Computed values

Q: What does TASK give for O-vacancy defect near the interface of an amorphous ZrO2 film on amorphous SiO2 (0.3 Å from interface 1 on the amorphous ZrO2 side) (remark: one site in one model; a metastable level in HSE06; a lower structure may be missing; the same calculation in HSE06 missed its lab check)?
A: The +2/+1 trap level above the valence band edge of amorphous ZrO2 is 4.00 eV.

Task: estimate the HISS result for near-interfacial V_O defect with one S atom added, a-ZrO2 on a-Al2O3 (0.1 Å from interface 1 on the amorphous Al2O3 side) (remark: one site in one model; a metastable level in HSE06; includes a wider rearrangement of the stack; an unsure charge correction; the same calculation in HSE06 missed its lab check).
Answer: +4/+3 trap level above the valence band edge of amorphous ZrO2 2.97 eV and +3/+2 trap level above the valence band edge of amorphous ZrO2 2.14 eV